DFT results

La1 Pd4 Y1 (space group F4̄3m, cubic), spin-orbit: if heavy; DFT (r2SCAN); phonon-limited resistivity at 300 K along the best direction: 59.14 μΩ cm; ratio of the highest to the lowest resistivity by direction: 1.00; phonon-limited resistivity at 77 K by Ziman's formula in r2SCAN, with any correction for spin-orbit coupling: 13.84 μΩ cm; rise of the phonon-limited resistivity with temperature at 300 K in r2SCAN, with any correction for spin-orbit coupling: 0.338 % per K; Drude lifetime of the electrons at 300 K in r2SCAN, with any correction for spin-orbit coupling: 9.9 fs; plasma energy in r2SCAN, with any correction for spin-orbit coupling: 2.89 eV
β-Nb₂N; DFT (r2SCAN); phonon-limited resistivity at 300 K along the best direction: 27.25 μΩ cm